Simulation summary

Compound & Space group & System & Method & Result \\
\hline
MgZn₅Te₆ & P3m1, #156 & Sb replacing Te (site 5 of 6), sublattice concentration 1/18 & MACE-MPA-0 (machine-learned potential) & energy of substitution 1.37 eV \\
MgHf₄In₅(101) surface & P4/mmm, #123 & 12.2 Å thin film & HSE & work function 3.67 eV \\
SrCaAuSi3 & Fmmm & - & rev-vdW-DF2 & N(E) within ~0.4 eV of E_F 0.210 states/eV per atom \\
ZrTiB₄(112̄0) surface & P6/mmm, #191 & 4.6 Å thin film & r²SCAN & average nearest-neighbor distance 1.962 Å; slab thickness between the outermost nuclei 3.307 Å; shortest interatomic distance 1.701 Å \\
CsK₂Li₃Se₃O₁₂ & Imm2, #44 & - & r2SCAN+D3(BJ)-ATM & maximum zone-centre phonon frequency ω_max of the modelled cell 974.1 1/cm \\
CaCu₂AlS₄ & I4̄2m, #121 & - & AM05 & N(E) within ~0.4 eV of E_F 0.366 states/eV per atom \\
chalcopyrite CdSiAs₂ & I4̄2d, #122 & Sr replacing Cd, sublattice concentration 1/8 & PET-MAD-S 1.6 (machine-learned potential) & energy of substitution -0.67 eV \\
Sr₅SnS₆ & C2/m, #12 & - & HSE & mean nearest-neighbour (NN) distance of strontium for a coordination number of 6 3.010 Å \\